Computed values

## intermetallic Co$_{2}$CuSn$_{4}$ (C2/m)
PET-OMat-S (machine-learned potential) results
lowest zone-center optical phonon frequency (negative if imaginary): 40.50 cm^-1

## YCuO3 (Pm-3m)
LDA results
mean atomic volume: 10 A^3/atom

## ordered MgAs$_{0.5}$P$_{3.5}$ (P1), -2% uniaxial strain along [001]
HSE06 results
distance from Mg to its farthest first-shell neighbor: 2.933 angstrom
mean lateral strain ε$_{lat}$: 0.523 %

## TlGaSTe (P3m1), +3% biaxial strain in the (0001) plane, other dimensions held
r2SCAN+D3(BJ) results
DOS near E$_{F}$ (about ±0.2 eV): 0.068 states/eV per atom
total energy per atom referenced to zero strain: 12.46 meV/atom
avg. in-plane stress (+ = tension): 2.264 GPa

## intermetallic PdAuAl$_{2}$ (Fm-3m)
WC results
DOS near E$_{F}$ (about ±0.4 eV): 0.218 states/eV per atom

## elpasolite Cs$_{2}$KGaF$_{6}$, +2% uniaxial strain along [001]
HSE06+BSE results
binding energy E$_{b}$ of the lowest-energy direct exciton: 1.810 eV
lowest dipole-allowed exciton energy: 7.078 eV
real part of the complex refractive index at 589 nm with excitonic effects: 1.548

## intermetallic MoPd$_{12}$ (Im-3)
r2SCAN results
compression modulus: 174 GPa

## C18H12ClN3O3 (P-1), at 8 GPa
DSH results
computed minimum vertical band gap: 3.572 eV